gas-phase reaction Hf(OMe)3(OSiMe3) → Hf(OMe)3 + OSiMe3 | PBE0-D3(BJ) | Hf-O bond distance to the departing ligand in the reactant complex 1.937 angstrom | Σ(Wiberg-Mayer bond orders) to the leaving ligand 0.92 | relaxed force constant of the cleaved bond, before cleavage 371 N/m | q_Bader(LG), reactant (LG = leaving group) -0.69 e | D_e (frozen fragment geometries) 582 kJ/mol
gas-phase reaction HfCl2(OH)2 → HfCl2(OH) + OH | PBE0-D3(BJ) | Hf-O bond distance to the departing ligand in the reactant complex 1.886 angstrom | Σ(Wiberg-Mayer bond orders) to the leaving ligand 1.09 | relaxed force constant of the cleaved bond, before cleavage 326 N/m | q_Bader(LG), reactant (LG = leaving group) -0.64 e | D_e (frozen fragment geometries) 572 kJ/mol
gas-phase reaction HfCl(OMe)3 → HfCl(OMe)2 + OMe | PBE0-D3(BJ) | Hf-O bond distance to the departing ligand in the reactant complex 1.898 angstrom | Σ(Wiberg-Mayer bond orders) to the leaving ligand 1.02 | relaxed force constant of the cleaved bond, before cleavage 434 N/m | q_Bader(LG), reactant (LG = leaving group) -0.64 e | D_e (frozen fragment geometries) 516 kJ/mol
gas-phase reaction Hf(MeCp)(OtBu)3 → Hf(MeCp)(OtBu)2 + OtBu | PBE0-D3(BJ) | Hf-O bond distance to the departing ligand in the reactant complex 1.934 angstrom | Σ(Wiberg-Mayer bond orders) to the leaving ligand 0.95 | relaxed force constant of the cleaved bond, before cleavage 302 N/m | q_Bader(LG), reactant (LG = leaving group) -0.67 e | D_e (frozen fragment geometries) 507 kJ/mol
the gas-phase reaction HfCp2(OtBu)2 → HfCp2(OtBu) + OtBu | PBE0-D3(BJ) | Hf-O bond distance to the departing ligand in the reactant complex 1.927 angstrom | Σ(Wiberg-Mayer bond orders) to the leaving ligand 0.98 | relaxed force constant of the cleaved bond, before cleavage 338 N/m | q_Bader(LG), reactant (LG = leaving group) -0.66 e | D_e (frozen fragment geometries) 469 kJ/mol
the gas-phase reaction Hf(NMe2)3(OH) → Hf(NMe2)3 + OH | PBE0-D3(BJ) | Hf-O bond distance to the departing ligand in the reactant complex 1.945 angstrom | Σ(Wiberg-Mayer bond orders) to the leaving ligand 0.96 | relaxed force constant of the cleaved bond, before cleavage 287 N/m | q_Bader(LG), reactant (LG = leaving group) -0.70 e | D_e (frozen fragment geometries) 562 kJ/mol
gas-phase reaction HfCl3(OMe) → HfCl3 + OMe | PBE0-D3(BJ) | Hf-O bond distance to the departing ligand in the reactant complex 1.860 angstrom | Σ(Wiberg-Mayer bond orders) to the leaving ligand 1.16 | relaxed force constant of the cleaved bond, before cleavage 502 N/m | q_Bader(LG), reactant (LG = leaving group) -0.57 e | D_e (frozen fragment geometries) 536 kJ/mol
gas-phase reaction HfCp(OEt)3 → HfCp(OEt)2 + OEt | PBE0-D3(BJ) | Hf-O bond distance to the departing ligand in the reactant complex 1.928 angstrom | Σ(Wiberg-Mayer bond orders) to the leaving ligand 0.97 | relaxed force constant of the cleaved bond, before cleavage 335 N/m | q_Bader(LG), reactant (LG = leaving group) -0.67 e | D_e (frozen fragment geometries) 497 kJ/mol